| Compound | Symmetry | System | Theory | Remark | Surface energy γ [J m⁻²] |
|---|---|---|---|---|---|
| rhombohedral holmium oxyfluoride(0001) slab | - | 6.3 Å thick film | GGA-PBEsol | - | 1.1 |
| Ti2Ru(110) slab | Cmcm, #63 | 8.9 Å thick film | HISS | doubtful: it includes the strain energy of another functional's geometry | 2.9 |